At the rev-vdW-DF2 level, atomic Ta adsorbed on N-terminated ε-TaN(10-11) shows a shortest bond from adsorbate Ta to surface N of 2.00 Å and a shortest bond from adsorbate Ta to surface Ta of 2.79 Å.